{"formula": "the aqueous cleavage of the Ga-As bond of GaCl2(H2O)-AsH2 (a cluster model of GaAs) by HCl", "case": "3 further explicit waters, etchant at 1 mol/L, its parts already together, a path on which the metal first binds the new group", "xc": "LC-ωPBE-D3(BJ)/SMD//B3LYP-D4", "remark": "this method missed its lab check; includes the metal's uptake of water; the metal may hold too few waters", "Gibbs energy of the reactant complex relative to the separated reactants (25 °C) [kJ/mol]": 2.5, "Gibbs energy of the first transition state relative to the separated reactants (Ga-Cl forms, 25 °C) [kJ/mol]": 46.4, "Gibbs energy of the first intermediate relative to the separated reactants (with the bond whole and a new group other than water on the metal, 25 °C) [kJ/mol]": -22.3, "Gibbs energy of the second transition state relative to the separated reactants (H transfer, 25 °C) [kJ/mol]": 16.0, "Gibbs energy of the second intermediate relative to the separated reactants (with the bond whole and a new group other than water on the metal, 25 °C) [kJ/mol]": -19.0, "Gibbs energy of the product complex relative to the separated reactants (25 °C) [kJ/mol]": -31.7}
{"formula": "Si–Si bond rupture in aqueous medium with HF2⁻ as the etching species (silicon represented by the cluster SiH2(SiH3)–SiH3)", "case": "with 3 extra explicit water molecules and 1 M etchant, via an associative route", "xc": "ωB97M-V/C-PCM//B3LYP-D4", "remark": "this method missed its lab check", "Gibbs energy of the reactant complex relative to the separated reactants (25 °C) [kJ/mol]": 35.4, "Gibbs energy of the first transition state relative to the separated reactants (Si-F forms and 2 H transfers, 25 °C) [kJ/mol]": 74.9, "Gibbs energy of the first intermediate relative to the separated reactants (adduct, 25 °C) [kJ/mol]": 64.7, "Gibbs energy of the second intermediate relative to the separated reactants (with the bond broken and a new group on the center, 25 °C) [kJ/mol]": 96.9, "Gibbs energy of the third intermediate relative to the separated reactants (with the bond broken and a new group on the center, 25 °C) [kJ/mol]": 105.6, "Gibbs energy of the fourth transition state relative to the separated reactants (2 H transfers, 25 °C) [kJ/mol]": 103.8}